1. K2Ti(IO3)6 (R-3), absolute temperature 600 K: DFT (r2SCAN) frequency at 50% cumulative lattice thermal conductivity for 100 nm grains 42 1/cm, frequency at 90% cumulative lattice thermal conductivity for 100 nm grains 321 1/cm
2. Na2ZnCl4 (Pnma): DFT (r2SCAN) average on-site harmonic force constant for sodium 33 N/m, average on-site harmonic force constant for zinc 129 N/m, average on-site harmonic force constant for chlorine 65 N/m
3. FeAlCrO4 (C2/c): r2SCAN+U (remark: without LO-TO splitting) ω_max(Γ) 727 1/cm
4. Sc3NiPt2In3 (P-62m): PBEsol + SOC critical temperature for superconductivity with Coulomb parameter μ* = 0.10 1.3 K, critical temperature for superconductivity with Coulomb parameter μ* = 0.16 0.35 K
5. BaCa2Se3 (P-3m1), absolute temperature 300 K: r2SCAN+rVV10 wavenumber below which vibrational modes carry 50% of the heat current 63 1/cm, wavenumber below which vibrational modes carry 90% of the heat current 121 1/cm
6. LiSbS2 (C2/c): HSE06 + SOC relaxation-time-normalized electrical conductivity of the undoped crystal at 600 K 0.00095 ×10¹⁸ per Ω m s, relaxation-time-normalized electrical conductivity of the undoped crystal at 900 K 0.033 ×10¹⁸ per Ω m s
7. durangite (NaAl(AsO4)F): DFT (r2SCAN) calculated direct band gap 4.76 eV
8. NaN3 (C2/m): DFT (r2SCAN) static dielectric constant ε0 4.6; vs lab value: NaN3 (R-3m): static permittivity 6.4